compound & system & method & remark & Q$_{Bader}$ of N (ground state) [e] & final-state Bader charge of N, including the core-hole charge [e] \\
\hline
β-Si$_3$N$_4$(0001) termination carrying 6.0 NH$_2$ + 6.0 NH per nm² & surface N atom (bonded to 2 H and Si, and to Hf of the adsorbate; 0.1 Å above the adsorbate-free surface's top heavy atom) beside the adsorbed product of the step N-Hf(NEtMe)3* + NH3 → N-Hf(NH2)(NEtMe)2* + HNEtMe (earlier: Hf(NEtMe)4 binds at N-H and loses NEtMe as HNEtMe), adsorbate coverage of 0.67 per nm² & r²SCAN on r²SCAN+rVV10 geometries & the product may have lower forms & -1.61 & -1.44 \\